{"formula": "Zn2PBr", "case": "sheet, two layers, turned 180°, Br over Zn", "xc": "RPBE", "remark": "doubtful", "ionization potential (IP) [eV]": 3.91}
{"formula": "CoO2", "case": "two-dimensional (2D) nanosheet", "xc": "LDA+U", "ionization potential (IP) [eV]": 8.62}